- tetragonal TiBiH (P4/nmm, tetragonal): rev-vdW-DF2 cell volume per atom 16.8 Å³ per atom
- monoclinic ordered VTe₀.₅Se₁.₅ (Pm, monoclinic): r²SCAN+rVV10 cell volume per atom 21.9 Å³ per atom
- orthorhombic PbGa₂Te₂Se₂ (Cccm, orthorhombic): HSEsol cell volume per atom 28.4 Å³ per atom
- orthorhombic Y₁₆CoSi₃₁ (Fmm2, orthorhombic): DFT-r2SCAN cell volume per atom 19.0 Å³ per atom